{"formula": "monoclinic Ga2O3", "case": "Ga-site vacancy, charge -2, spin 1/2, on the Ga site with 4 O at a mean 1.84 Å, about Cs symmetry, nucleus: O with 4 Ga at 1.87 to 2.10 Å, 2.72 Å from the atom with the most spin, mean of 2 alike", "xc": "PBEsol on HSE06 geometries", "remark": "the state is in doubt", "isotropic ¹⁷O hyperfine coupling a [MHz]": -1.86, "axial ¹⁷O hyperfine coupling b (A∥ = a + 2b) [MHz]": -7.56, "quadrupole coupling eQVzz/h of ¹⁷O [MHz]": -2.18, "net spin on the atom (in its Voronoi cell) [electrons]": 0.043}
{"formula": "a-InGaZnO4:F_i", "case": "mean over 4 sites with 2 In around the defect's anion, Fermi level at the conduction band minimum, against ½F2", "xc": "HSE06", "remark": "a learned potential made the glass; not checked against measurements", "formation energy (charge -1) [eV]": -3.12}
{"formula": "MoCp(CO)2(NO) adsorbed on Mo(321) precovered with 1.8 (Cp) per nm²", "case": "in-plane cell area 1.67 nm²", "xc": "optB88-vdW//rev-vdW-DF2", "remark": "the same calculation in rev-vdW-DF2 missed its lab check on clean surfaces; an adsorbed state may be short-lived", "adsorption energy (negative if bound) [eV]": -5.40}
{"formula": "scandium-doped wurtzite GaN, 50% of cation sites, column-ordered along the c direction", "case": "no external stress, supercell composition Ga24Sc24N48, one polar domain", "xc": "HSE06", "remark": "not checked against measurements", "elastic constant C11 [GPa]": 273, "elastic constant C12 [GPa]": 145, "elastic constant C13 [GPa]": 127, "elastic constant C33 [GPa]": 186, "elastic constant C44 [GPa]": 82}